{"compound": "Cs8Pb7SnO12 (cesium lead tin oxide)", "space_group": "P1", "method": "hybrid DFT (HSE06)", "calculated Eg [eV]": 2.95}
{"compound": "hexagonal Be3N2(10-10) surface", "method": "DFT (r2SCAN)", "surface energy γ [J m⁻²]": 1.60}
{"compound": "Fe2TiAl intermetallic", "space_group": "Fm-3m", "system": "(110)-oriented surface", "method": "DFT (r2SCAN)", "surface energy γ [J m⁻²]": 2.11}
{"compound": "Zn7AuTa16O48 (zinc gold tantalum oxide)", "space_group": "C2/m", "method": "r2SCANh", "volume per atom [Å^3/atom]": 11.5}
{"compound": "K2Ba4C12H7", "space_group": "P-3m1", "method": "r2SCAN+rVV10", "bulk modulus [GPa]": 70}
{"compound": "YbSc4O6 (ytterbium scandium oxide)", "space_group": "Cmcm", "system": "(130)-oriented surface", "method": "DFT (PBEsol)", "workfunction [eV]": 2.20}
{"compound": "HfW2B3 (hafnium tungsten boride)", "space_group": "Cmcm", "system": "(010)-oriented surface", "method": "DFT (r2SCAN)", "workfunction [eV]": 3.87}
{"compound": "LaMg2Ni9", "space_group": "R-3m", "measured": "density 7.11 g/cm³", "method": "DFT (r2SCAN)", "crystallographic density Dx [g cm⁻³]": 7.39, "formation energy ΔEcp relative to the most competing phases [meV atom⁻¹]": 8, "atomisation energy per atom [eV/atom]": 4.30, "N(EF) [per eV per atom]": 0.67}
{"compound": "Zn23GeMo8N32", "space_group": "Cm", "method": "r2SCANh", "formation energy ΔEcp relative to the most competing phases [meV atom⁻¹]": 44}
{"compound": "Ca5Mg4N6 (calcium magnesium nitride)", "space_group": "P21/c", "method": "DFT (r2SCAN)", "bulk modulus [GPa]": 82}
{"compound": "ZnMoN2 (zinc molybdenum nitride)", "space_group": "P63mc", "system": "(0001)-oriented surface", "method": "DFT (r2SCAN)", "remark": "may be polar", "surface energy γ [J m⁻²]": 1.80}
{"compound": "Cs2ZrSnTe4 (cesium zirconium tin telluride)", "space_group": "P2/c", "system": "(10-1)-oriented surface", "method": "r2SCAN+rVV10", "surface energy γ [J m⁻²]": 0.26}